Calculated properties

compound, symmetry, functional, remark, highest-frequency Γ mode without LO–TO splitting [cm-1]
Ga2NiCo2PtFe2, No. 115, GGA-PBEsol, without LO-TO splitting, 272
Ta-Nb compound TaNb6, No. 139, GGA-PBEsol, without LO-TO splitting, 218
Zr-Co-Al compound ZrCo5Al2, No. 166, MACE-MPA-0 (machine-learned potential), without LO-TO splitting, 316
Cd2HgZnS4, R3m, MACE-MPA-0 (machine-learned potential), without LO-TO splitting, 293
Au-Ni compound Au6Ni5, No. 71, MACE-MPA-0 (machine-learned potential), without LO-TO splitting, 198
Bi2Sr3Se4Te2, No. 166, rVV10, without LO-TO splitting, 184
Hf4CP, No. 109, GGA-PBEsol, without LO-TO splitting, 621
hcp Hf, No. 194, optB88-vdW, without LO-TO splitting, 110
Cs2KIrO6 (cesium potassium iridium oxide), No. 225, GGA-PBEsol, without LO-TO splitting, 777
Mg-Pt-Pd-Ag compound Mg4Pt2PdAg, No. 166, EAM (force field), without LO-TO splitting, 297
Pt4ZrHfTi2La2, No. 21, HSE, without LO-TO splitting, 277
Ta-Ru-Ag compound Ta4Ru5Ag, No. 12, PET-MAD-S 1.6 (machine-learned potential), without LO-TO splitting, 231